{"formula": "Sn₂RuZr₆", "sg": "P-62m", "xc": "r²SCAN", "lattice constant a [Å]": 8.058, "lattice constant c [Å]": 3.503}
{"formula": "Nb₂TaN₃", "sg": "P2₁/m", "case": "hydrogen substitutional on nitrogen (H_{N}) (next to 2 Nb and 4 Ta), 1 in every 12 substituted", "xc": "r²SCAN", "lattice constant a [Å]": 2.976, "lattice constant b [Å]": 5.529, "lattice constant c [Å]": 7.896, "mean distance from the doped site to its 6 nearest neighbours [Å]": 2.205, "change in volume per atom [%]": -0.165}
{"formula": "CoLuH₃", "sg": "Cmcm", "xc": "r²SCAN", "lattice constant a [Å]": 3.543, "lattice constant b [Å]": 10.79, "lattice constant c [Å]": 4.421}
{"formula": "In₂Pt₃Sb", "sg": "Cmcm", "xc": "r²SCAN", "lattice constant a [Å]": 12.42, "lattice constant b [Å]": 7.135, "lattice constant c [Å]": 5.513, "density [g/cm³]": 12.74, "mean distance to the nearest neighbour [Å]": 2.723, "shortest distance between two atoms [Å]": 2.684}
{"formula": "AgTa₈", "sg": "I4/mmm", "case": "lithium substitutional on silver (Li_{Ag}), 1 in every 5 substituted", "xc": "r²SCAN", "lattice constant a [Å]": 9.711, "lattice constant c [Å]": 3.415, "mean distance from the doped site to its 14 nearest neighbours [Å]": 3.031, "change in volume per atom [%]": -0.319}
{"formula": "LaMnIn5", "sg": "P4/mmm", "xc": "GGA-PBEsol", "lattice constant a [Å]": 4.677, "lattice constant c [Å]": 7.628}
{"formula": "Ta3AlC2", "sg": "P63/mmc", "case": "Cd substituting for Ta (3-fold site), 1 in 24", "xc": "r²SCAN", "lattice constant a [Å]": 3.099, "lattice constant c [Å]": 19.24, "mean distance from the doped site to its 3 nearest neighbours [Å]": 2.531, "change in volume per atom [%]": 0.981}
{"formula": "Ni4InSn6", "sg": "I-42m", "xc": "r²SCAN", "lattice constant a [Å]": 6.767, "lattice constant c [Å]": 9.370, "density [g/cm³]": 8.219, "mean distance to the nearest neighbour [Å]": 2.588, "shortest distance between two atoms [Å]": 2.521}
{"formula": "SrBPO₅ (strontium borophosphate)", "sg": "P3₁", "case": "antimony substitutional on phosphorus (Sb_{P}), 1 in every 9 substituted", "xc": "r²SCAN", "lattice constant a [Å]": 6.892, "lattice constant c [Å]": 6.864, "mean distance from the doped site to its 4 nearest neighbours [Å]": 1.872, "change in volume per atom [%]": 1.797}
{"formula": "MnLaCsCl₆", "sg": "P312", "case": "indium substitutional on manganese (In_{Mn}), 1 in every 6 substituted", "xc": "r²SCAN", "lattice constant a [Å]": 7.048, "lattice constant c [Å]": 7.638, "mean distance from the doped site to its 6 nearest neighbours [Å]": 2.763, "change in volume per atom [%]": 0.960}
{"formula": "Co₃ZrHf₂", "sg": "P4/mmm", "case": "nickel substitutional on cobalt (Ni_{Co}) (14-fold site), 1 in every 12 substituted", "xc": "r²SCAN", "lattice constant a [Å]": 3.174, "lattice constant c [Å]": 9.591, "mean distance from the doped site to its 14 nearest neighbours [Å]": 2.948, "change in volume per atom [%]": -0.058}
{"formula": "Sn₂GeSi₃C₂", "sg": "Pmm2", "xc": "r²SCAN", "lattice constant a [Å]": 3.520, "lattice constant b [Å]": 3.806, "lattice constant c [Å]": 10.78, "density [g/cm³]": 4.809, "mean distance to the nearest neighbour [Å]": 2.183, "mean distance from Ge to its 4 nearest neighbours [Å]": 2.104}